{"compound": "TiSnPtSe6", "space_group": "P3m1", "system": "+3.6% biaxial strain in the (0001) plane", "method": "SCAN+rVV10", "calculated E_gap [eV]": 0.00}
{"compound": "Li2Ga2Se3S", "space_group": "C2", "method": "DFT (r2SCAN)", "static dielectric constant": 7.9}
{"compound": "PtSi4C4Sn", "space_group": "P3m1", "system": "+1.5% biaxial strain in the (11-20) plane", "method": "DFT-PBEsol", "average DOS within approximately ±0.2 eV of the Fermi level [states/eV per atom]": 0.155, "strain energy Es [meV/atom]": 6.846, "average of the two in-plane principal stresses (tension taken as positive) [GPa]": 5.880}
{"compound": "Cd4Hg2S3Te2Se", "space_group": "Cm", "method": "PET-OMAD-S (machine-learned potential)", "bulk modulus K [GPa]": 49}
{"compound": "MgBe2Se3", "space_group": "Cc", "method": "DFT (LDA)", "remark": "doubtful: it includes the strain energy of another functional's geometry", "formation energy from the elements [eV/atom]": -0.91}
{"compound": "AlPS2Se2", "space_group": "P1", "method": "DFT-PBEsol", "Debye temperature (elastic) [K]": 243.8}
{"compound": "NbWC", "space_group": "P3m1", "method": "hybrid DFT (HSE06)", "remark": "doubtful: it includes the strain energy of another functional's geometry", "formation energy from the elements [eV/atom]": -0.38}
{"compound": "LaHSe2", "space_group": "P2_1/m", "system": "on the lattice of LaHS2", "method": "DFT (r2SCAN)", "mean distance to the closest neighbouring atom [Å]": 2.168, "first-shell ⟨d⟩ at the Se site [Å]": 2.625}